{"compound": "hexagonal-phase La2O3(0001) hydroxylated to 10.0 OH groups/nm²", "system": "reaction Ru(tmm)(CO)3 → Ru(tmm)(CO)2* + CO (Ru(tmm)(CO)3 = tricarbonyl(trimethylenemethane)ruthenium) at a full inhibitor layer of butanethiol (bound by BuSH + OH* → C4H9S* + H2O; 5.8 per nm²), less one molecule per cell,, 1.20 nm² of surface per supercell", "method": "ωB97M-V//r2SCAN+rVV10", "remark": "not checked against measurements; from a constrained structure, not a true saddle; the slab has a lower form; the surface has many forms, and lower ones may exist", "TS energy relative to separated reactants [eV]": 3.31, "activation barrier from the adsorbed state [eV]": 4.00, "transition-state destabilization by the inhibitor (positive if raised), inhibited minus uninhibited surface at their respective best sites [eV]": 2.51}